Calculated properties

With PBEsol, we obtain for an In_Zn center in Ba1 Sr4 Zn1 (P4/mmm, no. 123) (on 1 of 4 sublattice sites) (remark: doubtful) a ΔE_sub of -0.67 eV.
With LDA, we obtain for a Li_Ga center in wurtzite gallium monoarsenide (P6_3mc, no. 186) (on 1 of 18 sublattice sites) (remark: doubtful: it includes the strain energy of another functional's geometry) a ΔE_sub of 0.95 eV.
Calculations on a Sn_Si center in B1 La1 Mn2 Si2 (P4/mmm, no. 123) (on 1 of 8 sublattice sites) with HSE06 (remark: doubtful: it includes the strain energy of another functional's geometry) yield a ΔE_sub of 0.91 eV.
Calculations on a Zn_Cd center in Bi2 Ca2 Cd1 (Cmc2_1, no. 36) (on 1 of 6 sublattice sites) with SG4 (remark: doubtful: it includes the strain energy of another functional's geometry) yield a ΔE_sub of 0.14 eV.
Calculations on a Re_Mo center in Co1 Mo1 Ni2 Si5 (I-4m2, no. 119) (on 1 of 5 sublattice sites) with AM05 (remark: doubtful: it includes the strain energy of another functional's geometry) yield a ΔE_sub of 0.64 eV.
Calculations on a Pt_Rh center in Ca1 P2 Rh2 (I4/mmm, no. 139) (on 1 of 10 sublattice sites) with BEEF-vdW (remark: doubtful: it includes the strain energy of another functional's geometry) yield a ΔE_sub of 0.61 eV.
With MS-PBEl, we obtain for vanadium on the Nb site (site 1 of 2) in Nb1 S4 W1 (Cm, no. 8) (on 1 of 6 sublattice sites) (remark: doubtful: it includes the strain energy of another functional's geometry) a ΔE_sub of 0.18 eV.
With r²SCAN+SOC, we obtain for a Hf_Mo center (site 4 of 5) in Mo11 Ti1 (C2/m, no. 12) (on 1 of 33 sublattice sites) (remark: doubtful: it includes the strain energy of another functional's geometry) a ΔE_sub of 0.09 eV.
Calculations on a Sr_Ca center in Ca1 Ir2 Sn2 (Cmme, no. 67) (on 1 of 6 sublattice sites) with rev-vdW-DF2 (remark: doubtful: it includes the strain energy of another functional's geometry) yield a ΔE_sub of -0.15 eV.
Calculations on Al substituting for In (next to 3 Cu and 7 Ni) in Ni5Cu3In4 (P2/m) (1 in 8) with r²SCAN+rVV10 yield a ΔE_sub of -1.07 eV.
With PBEsol, we obtain for As substituting for Se (site 1 of 6) in Cd2Zn2Se3Te (Cm) (1 in 12) (remark: doubtful: it relaxed to a cell whose proportions differ from the given one's by over 8%) a ΔE_sub of 1.81 eV.
Calculations on a Bi_Y center (next to 1 C, 2 P and 3 S) in C1 P3 S4 Y8 (R-3m, no. 166) (on 1 of 16 sublattice sites) with BEEF-vdW (remark: doubtful: it includes the strain energy of another functional's geometry) yield a ΔE_sub of 3.94 eV.
Calculations on a Fe_S center in InS (indium(II) sulfide) (Pnnm, no. 58) (on 1 of 16 sublattice sites) with r²SCAN+rVV10 (remark: doubtful: it relaxed to a cell whose proportions differ from the given one's by over 8%) yield a ΔE_sub of 4.15 eV.
Calculations on a Sn_Mn center in L21 MnCo2Ge (on 1 of 8 sublattice sites) with r2SCAN yield a ΔE_sub of 2.36 eV.
With PET-MAD-S 1.6 (machine-learned potential), we obtain for Si substituting for Sb in LaAgSb (P63/mmc) (1 in 12) a ΔE_sub of 0.83 eV.
Calculations on a Na_Rh center in B2 RhIn (on 1 of 16 sublattice sites) with LDA (remark: doubtful: it includes the strain energy of another functional's geometry) yield a ΔE_sub of 1.20 eV.